Computed values

Al1 In1 S2 (C2/m, no. 12), substitutional Cl impurity at the S site (2-fold site), 1/16 substitution by r²SCAN+SOC (remark: doubtful: it includes the strain energy of another functional's geometry) => substitution energy -0.29 eV
Ga2 Pd4 Sc1 Zr1 (P-6m2, no. 187), neutral Zr vacancy defect, pure-element reservoirs, 32-atom supercell by DFT-PBEsol => E_form 3.50 eV
S2 Sc3 Si1 (Immm, no. 71) by hybrid DFT (HSE06) => DOS within ~0.4 eV of EF 0.252 states/eV per atom
Co1 Cu1 Ni1 Ti1 (1 1 0) (P4mm, no. 99), slab thickness = 6.3 Å by DFT-PBEsol => surface energy per unit area 2.20 J/m2
Ag3 Pd4 Te1 (I4/mmm, no. 139) by DFT (r2SCAN) => unit cell dimension a 4.727 Å, lattice parameter c 12.01 Å
hcp Ru (P63/mmc), Mg substituting for Ru, 1 in 36 by DFT-PBEsol => substitution energy 0.94 eV
Ca2MgAsSb (Cmc21), (100) surface, 4.4 Å film by DFT (r2SCAN) => electron affinity 2.80 eV
Cu4 Hf1 Y1 (P4/mmm, no. 123), substitutional Ag impurity at the Cu site (10-fold site), 12.5% Ag-doped by DFT (r2SCAN) => DOS within ~0.4 eV of EF 0.364 states/eV per atom
Cd1 Hg2 Se6 Zn3 (Pmm2, no. 25), neutral Se vacancy defect (site 5 of 6), 24-site supercell by hybrid DFT (HSE06) => computed largest eigenvalue gap in the neighborhood of the Fermi level 1.592 eV, computed energy separation between the highest filled and lowest empty states 1.592 eV
Mn2 Nb1 S6 (C2/m, no. 12) by r²SCAN+D3(BJ) => average spacing between adjacent layers 5.760 Å
K4InBrCl4 (Cm) by DFT (r2SCAN) => hole effective mass mh* harmonically averaged over directions 0.958 m0, mixing enthalpy with respect to I4/m K4InBr5 and I4/m K4InCl5 3.788 meV per atom
In2AlP3 (Cmc21), (010) surface, 10.5 Å film by DFT (r2SCAN) => computed lowest direct band-gap energy E_dir 1.772 eV